Simulation summary

According to LDA, a (100)-oriented surface of CaZn2Ge2 (space group P4/nmm) (4.2 Å thick layer) has a theoretical electronic band gap of 0.00 eV. At the PBE level, NbW2 (space group Fmmm) shows a lattice parameter along the a axis of 3.214 Å, a b-axis lattice constant of 4.543 Å, a c-axis lattice parameter of 13.71 Å, a crystal density of 15.28 g/cm^3, a nearest-neighbor distance averaged over all atoms of 2.749 Å and a separation of the closest pair of atoms of 2.732 Å. At the r2SCAN level, a neutral Cu vacancy in Cu3N (space group Pm-3m) (32-atom cell) shows a mean outward relaxation of the nearest neighbours around the defect of 0.019 Å and a maximum atomic displacement in the host lattice of 0.066 Å. According to PBEsol, the (10-10) surface of Zr2CAl MAX phase (space group P63/mmc) (8.5 Å film) has a surface energy of 2.31 J/m2. At the PBE level, Ti2CGe MAX phase (space group P63/mmc) shows a lattice parameter along the a axis of 3.091 Å and a c-axis lattice parameter of 13.00 Å. Experimentally, it has a = 3.07, c = 12.93 Å (MAX phase). At the HSE06 level, a (110) surface slab of AlAs (about 8 Å thick, with antimony in place of the outermost arsenic) shows a theoretical direct band gap of 1.625 eV. According to PBE, a neutral missing P atom in ordered AlP0.5Sb0.5 (space group R3m) (28-atom cell, μi = μi(pure element)) (remark: doubtful) has a formation energy of 3.39 eV. At the r²SCAN+rVV10 level, a Br-for-Se substitution (site 1 of 4) in ordered MoSeTe0.25S0.75 (space group Cm) (1-in-8 replacement) (remark: doubtful: it includes the strain energy of another functional's geometry) shows a ΔE_sub of 1.06 eV. At the r²SCAN+rVV10 level, a neutral missing Ta atom in TaWS2Se2 (space group P3m1) (24-atom cell, μi = μi(pure element)) shows a formation energy of 4.57 eV. According to r²SCAN+D3(BJ), a two-dimensional (2D) nanosheet of ordered SnS1.5Se0.5 (space group C2/m) (1 monolayer) has an electron affinity χ of 5.23 eV. According to PBEsol, a (101)-oriented surface of CoNiSi4 (space group P4/mmm) (6.2 Å thick layer) has an E_vac − EF of 5.04 eV. According to PBEsol, TlAlSSe (space group R3m) has a lattice parameter along the a axis of 3.653 Å, a c-axis lattice parameter of 22.57 Å, a crystal density of 6.540 g/cm^3, a nearest-neighbor distance averaged over all atoms of 2.667 Å and a separation of the closest pair of atoms of 2.459 Å. At the MS2 level, a (001)-oriented surface of Nb (19.6 Å thick layer) shows an electronic DOS in a window of about ±0.2 eV centered on the Fermi energy of 1.254 states/eV per atom. According to PBE, ZnNi3O4 (space group Pm-3m) (remark: not the ground state) has an electronic DOS in a window of about ±0.4 eV centered on the Fermi energy of 0.554 states/eV per atom, a DOS spin polarization near EF of -18.49 % and a largest local spin magnetic moment μ_spin of 1.300 μ_B. According to HSE06@PBE, a two-dimensional (2D) nanosheet of MoSeTe (space group P3m1) (2L) has a theoretical direct band gap of 1.338 eV. At the r2SCAN level, a (110)-oriented surface of B2 FeAl (8.3 Å thick layer) (remark: doubtful) shows an E_vac − EF of 4.64 eV. According to PBE, a two-dimensional (2D) nanosheet of ordered Sn0.5Ge0.5Se (space group Pmc21) (3L) (remark: doubtful) has an electron affinity χ of 4.35 eV. At the LDA level, a Ta-for-Hf substitution (site 2 of 2) in ordered HfGe0.5Si0.5O4 (space group I-4) (1-in-4 replacement) shows a total spin magnetic moment of the cell of 1 μ_B and a largest local spin magnetic moment μ_spin of 0.661 μ_B. At the PBEsol level, a (11-20)-oriented surface of TiNbAlC (space group P-3m1) (7.7 Å thick layer) shows an E_vac − EF of 3.46 eV. According to PBEsol, a (100)-oriented surface of TiNiSi2 (space group Pmmn) (3.8 Å thick layer) has an electronic DOS in a window of about ±0.2 eV centered on the Fermi energy of 0.746 states/eV per atom. According to r2SCAN, YScTa2O8 (space group P2) has a crystal density of 7.054 g/cm^3, a nearest-neighbor distance averaged over all atoms of 1.968 Å, a lattice parameter along the a axis of 4.973 Å, a b-axis lattice constant of 5.685 Å, a c-axis lattice parameter of 5.201 Å and a β (conventional cell) of 93.25 °. At the SevenNet-0 (machine-learned potential) level, a Ge-for-Ga substitution (site 1 of 2) in Ga2AlP3 (space group P3m1) (1-in-8 replacement) shows a ΔE_sub of 0.79 eV. According to SevenNet-l3i5 (machine-learned potential), Cs3OCl (space group P63/mmc) has a highest phonon frequency at q = 0 for the cell used in the calculation of 260.3 cm-1. According to PBE, a neutral missing N atom (next to 3 Ge) in ordered Ge2.5Si0.5N4 (space group I-4) (calculated in a cell of 28 atoms) has a total spin magnetic moment of the cell of 1 μ_B and a largest local spin magnetic moment μ_spin of 0.226 μ_B. At the PBEsol level, a (100)-oriented surface of SrCu2Sb2 (space group P4/nmm) (6.8 Å thick layer) shows an E_vac − EF of 4.13 eV. According to PBEsol, a (11-20)-oriented surface of ordered Sn0.25Ge0.75 (space group R3m) (film thickness: 8.3 Å, termination: H) has an electron affinity χ of 3.72 eV. At the r2SCAN level, a (010)-oriented surface of Zr3WRu2Si3 (space group Amm2) (17.8 Å thick layer) (remark: doubtful: it includes the strain energy of another functional's geometry) shows a surface energy of 2.63 J/m2. At the PBEsol level, a neutral missing N atom (site 6 of 8) in ordered Ge1.5Si1.5N4 (space group Pm) (calculated in a cell of 28 atoms) shows a theoretical widest gap in the density of states around EF of 1.185 eV and a theoretical HOMO-LUMO gap of 0.000 eV. At the PBEsol level, a (100)-oriented surface of Na3VO4 (space group I-42m) (5.0 Å thick layer) shows a theoretical electronic band gap of 2.80 eV. According to r2SCAN, Pt6Si2Ge (space group P-6) has a mean atomic volume of 14.9 Å³ per atom. According to PET-MAD-S 1.6 (machine-learned potential), a neutral missing Mo atom in Ti2NbMoN4 (space group P-3m1) (32-atom cell, μi = μi(pure element)) has a formation energy of 2.62 eV. At the HSE06@PBE level, Cs2FI (space group P4/mbm) shows a theoretical electronic band gap of 4.16 eV.